First-principles data

| Crystal | System | Theory | Remark | Electromechanical coupling kt² [%] |
|---|---|---|---|---|
| magnesium-doped wurtzite ZnS (50% of cation sites) | σ = 0, single SQS configuration, Zn24Mg24S48 | DFT (PBEsol) | not checked against measurements | 2.4 |
| calcium-doped wurtzite ZnS (25% of cation sites) | σ = 0, single SQS configuration, Zn36Ca12S48 | DFT-LDA | not checked against measurements | 5.1 |
| Zn/Hf co-substituted wurtzite GaN with cation-site fractions of 8.33% Zn and 8.33% Hf | (0001) film, in-plane biaxial strain +2%, a single quasi-random Ga40Zn4Hf4N48 configuration | r2SCAN+rVV10 | not checked against measurements | 6.1 |
| iron-doped wurtzite AlN (8.33% of cation sites) | σ = 0, single SQS configuration, Al44Fe4N48 | r2SCAN meta-GGA | the same calculation in r2SCAN+rVV10 missed its lab check | 5.8 |
| Ca/Sn co-substituted wurtzite GaN with cation-site fractions of 4.17% Ca and 4.17% Sn | σ = 0, single SQS configuration, Ga44Ca2Sn2N48 | r2SCAN+rVV10 | not checked against measurements | 2.2 |
| Zn/Ge co-substituted wurtzite GaN with cation-site fractions of 25% Zn and 25% Ge | σ = 0, single SQS configuration, Ga24Zn12Ge12N48 | r2SCAN+rVV10 | not checked against measurements | 1.3 |
| iron-doped wurtzite AlN (25% of cation sites) | σ = 0, single SQS configuration, Al36Fe12N48 | r2SCAN meta-GGA | the same calculation in r2SCAN+rVV10 missed its lab check; an electronic state is unsure | 4.9 |